Computed values

| formula | case | method | remark | result |
|---|---|---|---|---|
| R3m-structured InGaZnO₄ with 7.7×10²⁰ Nb atoms per cubic centimeter in place of 6.25% of its Ga atoms | Ga and Zn ordered into separate layers, periodic C1h impurity centers in the neutral charge state, lattice vectors from r2SCAN before doping, SOC off | LAK on r2SCAN geometries | not checked against measurements; another form is close in energy, and other methods may prefer it; one dopant per cell can't show mixed charge states | number of free electrons donated by each dopant atom 1 |
| gas-phase reaction GeCl3(OSiH3) → GeCl2(OSiH3) + Cl | - | ωB97M-V//PBE0-D3(BJ) | - | bond-breaking enthalpy at 298 K 377.5 kJ mol⁻¹; reaction Gibbs free energy at 298 K and 1 bar 337 kJ mol⁻¹; reaction Gibbs free energy at 500 K and 1 bar 310 kJ mol⁻¹; reaction Gibbs free energy at 700 K and 1 bar 282 kJ mol⁻¹ |
| reaction Ti(CH3)* + H* → Ti* + CH4* on Si-terminated TiSi(210) (axes b < c < a) | - | r2SCAN+rVV10//rev-vdW-DF2 | the same calculation in rev-vdW-DF2 missed its lab check; the saddle is only one stage's, and another may be higher; DFT didn't follow the whole path | Ea relative to separately adsorbed reactants 0.65 eV |
| amorphous In-Ga-Zn-O (In:Ga:Zn = 5:1:6) | Zn atom (neighbours O at 1.91, 1.98, 1.98 and 2.34 Å; nearest metal Zn at 3.05 Å), pristine, quenched model 2 | r2SCAN ΔSCF | not checked against measurements; a learned potential made the glass | Zn 2p core-level binding energy shift relative to the Zn average in the defect-free film 0.36 eV |
| amorphous In-Ga-Zn-O (In:Ga:Zn = 1:1:2) | O atom (bonded to 1 In, 1 Ga and 1 Zn; 3.93 Å from the defect) at interstitial H (charge -1; as a hydroxyl; nearest metals Zn at 2.6 Å, Zn at 2.6 Å, Ga at 2.6 Å, Ga at 2.6 Å and In at 2.9 Å) | r2SCAN | not checked against measurements; a learned potential made the glass; metals trap two of the electrons, and in HSE06 such forms are almost never as stable as charge +1; includes a lasting rearrangement of the glass; without the cell's charged background, about 0.2 eV higher per unit of positive charge; with the core hole its sign may differ | initial-state O 1s core-level binding energy shift relative to the O average in the defect-free film -0.29 eV; defect-induced initial-state shift in the O 1s binding energy of the same atom -0.09 eV |
| substitutional Sn atom in the top layer of Pd(100) | - | BEEF-vdW on rescaled rev-vdW-DF2 geometries | the same calculation in rev-vdW-DF2 missed its lab check on pure metals | substitutional energy of Sn at the Pd site (reference states: crystalline α-Sn and Pd) -2.36 eV; E_segr from a like site at 3.9 Å depth to this site (negative if exothermic) -0.11 eV |
| pristine TiN(100) against an amorphous SiO₂ surface carrying 4.1 OH groups per nm² | initial uptake of MoO2Br2 after the inhibitor bis(dimethylamino)dimethylsilane (100 Pa; a layer with a one-molecule gap in each cell wherever it stays), precursor supplied at 10 Pa | transition-state theory on optB88-vdW//r2SCAN+rVV10 (no better than guessing on published processes) | r2SCAN+rVV10 missed its lab check on sticking probabilities; first steps on ideal surfaces, not a film's selectivity; one patch of a glass that a learned potential made; the slab has a lower form; this approach missed its lab check on selectivity | lg of the uptake rate on TiN(100) relative to that on SiO₂, at 250 °C 4.3 |
| c-BN | complex of a boron monovacancy and an indium-for-boron substitution, most stable configuration on the diffusion path | HSE06 | a rival form or path lies close; not checked against measurements | lowest of the three principal elastic dipole components, charge -3, Fermi level pinned to the VBM (positive = lattice dilation) 28.4 eV; second-largest principal value of the elastic dipole tensor Pij at q = -3 with the Fermi level at the valence band edge (positive sign for expansion) 53.4 eV; maximum principal elastic dipole, charge -3, EF − E_VBM = 0 (positive for expansion) 60.2 eV |
| gas-phase ion-pair dissociation e⁻ + AlCl(NCO) → Al(NCO)⁺ + Cl⁻ + e⁻ | - | B2GP-PLYP-D3(BJ)//ωB97X-D3(BJ) | not checked against measurements | thermochemical onset at 0 K 8.57 eV |
| bare W(110) surface | reaction Hf(NMe2)4 → C8H23HfN4* + H* (by C-H scission; Hf(NMe2)4 = tetrakis(dimethylamido)hafnium) at a full inhibitor layer of 1,3-diisopropylimidazol-2-ylidene (bound by IiPr → C9H15N2* + ½ H2; 1.3 per nm²), simulation cell cross-section 1.48 nm² | rev-vdW-DF2//r2SCAN+rVV10 | not checked against measurements | ETS relative to the separated reactants -0.26 eV; activation energy from the adsorbed state 0.67 eV; ΔETS = ETS(with inhibitor) − ETS(without inhibitor), best site on each surface 2.78 eV; reaction energy with the products still adsorbed, referenced to the separated reactants -1.39 eV |
| single phosphorus atom on the (111) face of nickel | - | RPBE | not checked against measurements | energy change on adsorbing an isolated atom on the surface (negative if bound) -4.489 eV |
| gas-phase NCO⁺ formation via e⁻ + Sn(NCO)₄ → Sn(NCO)₃ + NCO⁺ + 2e⁻ | - | B2GP-PLYP-D3(BJ)//ωB97X-D3(BJ) | not checked against measurements | thermochemical onset at 0 K 15.39 eV |